[ωB97X-D3(BJ)] reactant complex (RC) for the ligand-exchange reaction AlF3 + SiH(CH3)3 → AlHF2 + SiF(CH3)3 in the gas phase, singlet: Si–F distance (bond formed in the reaction) = 3.19 angstrom, Si–F Mayer BO (bond made in the reaction) = 0.00
[ωB97X-D3(BJ)] the transition state of the gas-phase ligand exchange PtF6 + SiH2Cl2 → PtClF5 + SiH2ClF, triplet path, step 1 of 2: Si–F distance (bond formed in the reaction) = 1.71 angstrom, Si–F Mayer BO (bond made in the reaction) = 0.76